Task: estimate the transition-state theory on r²SCAN+rVV10 result for the reaction O-H* + CCTBA → O-Co2(CO)6(C6H10·H)* (CCTBA = dicobalt hexacarbonyl tert-butylacetylene) on amorphous SiO2 with 4.1 OH per nm² (1.45 nm² cell, gas at 10 Pa) (remark: this method missed its lab check on sticking probabilities; one patch of a glass that a learned potential made; the adsorbed and transition states count from slightly different forms of the surface; the product can fall back, so it assumes a further step that takes 1 s; the reference surface relaxed to a lower form; the slab has a lower form; with estimated vibrations).
Answer: log10 of the net rate per site in s⁻¹, ignoring competing reactions (150 °C) -11.6, log10 of the net rate per site in s⁻¹, ignoring competing reactions (250 °C) -12.5, log10 of the net rate per site in s⁻¹, ignoring competing reactions (350 °C) -13.1 and log10 of the net rate per site in s⁻¹, ignoring competing reactions (450 °C) -13.6

Q: What does transition-state theory on optB88-vdW//r²SCAN+rVV10 give for the reaction N-H* + HfCp(NMe2)3 → N-Hf(C5H5)(NMe2)2* + HNMe2 (HfCp(NMe2)3 = (cyclopentadienyl)tris(dimethylamido)hafnium) at a full inhibitor layer of benzotriazole (bound by benzotriazole + NH2* → C6H4N3* + NH3; 3.4 per nm²), less one molecule per cell, on amorphous Si3N4 with 4.3 NH2 and 4.3 NH per nm² (1.16 nm² cell, gas at 10 Pa) (remark: not checked against measurements; its edge-sharing tetrahedra may be unusually reactive; one patch of a glass that a learned potential made; the slab has a lower form; with estimated vibrations)?
A: The log10 of the net rate per site in s⁻¹, ignoring competing reactions (150 °C) is -12.1, the log10 of the net rate per site in s⁻¹, ignoring competing reactions (250 °C) is -11.0 and the log10 of the net rate per site in s⁻¹, ignoring competing reactions (350 °C) is -10.2.

Task: estimate the transition-state theory on rev-vdW-DF2//r²SCAN+rVV10 result for the reaction Ti(NMe2)4 → Ti(NMe2)3* + NMe2* (Ti(NMe2)4 = tetrakis(dimethylamido)titanium) at a full inhibitor layer of acetic acid (bound by AcOH → C2H3O2* + ½ H2; 7.6 per nm²) on bare (0001) face of ruthenium (supercell area 1.57 nm², p_gas = 10 Pa) (remark: not checked against measurements; from a constrained structure, not a true saddle; its electronic state is in doubt; the final products' energy is unknown; the inhibitors move aside, over an unknown barrier; with estimated vibrations).
Answer: log10 of the net rate per site in s⁻¹, ignoring competing reactions (150 °C) -80.7, log10 of the net rate per site in s⁻¹, ignoring competing reactions (250 °C) -66.6 and log10 of the net rate per site in s⁻¹, ignoring competing reactions (350 °C) -57.0

Q: What does transition-state theory on r²SCAN+rVV10 give for the reaction PhSH → SPh* + H* (by S-H scission; PhSH = benzenethiol) on amorphous Al2O3 with 7.2 OH/nm² (supercell area 1.11 nm², p_gas = 10 Pa) (remark: this method missed its lab check on sticking probabilities; one patch of a glass that a learned potential made; the product can fall back, so it assumes a further step that takes 1 s; the slab has a lower form; with estimated vibrations)?
A: The log10 of the net rate per site in s⁻¹, ignoring competing reactions (150 °C) is -5.3, the log10 of the net rate per site in s⁻¹, ignoring competing reactions (250 °C) is -7.2, the log10 of the net rate per site in s⁻¹, ignoring competing reactions (350 °C) is -8.5 and the log10 of the net rate per site in s⁻¹, ignoring competing reactions (450 °C) is -9.5.